Simulation summary

- tetragonal Pd9NiAg2 in P4/mmm, -1% (001) biaxial strain: DFT-r2SCAN (remark: doubtful: the k-mesh, or the interpolation on it, may be too coarse) magnetic moment 0.25 μ_B/atom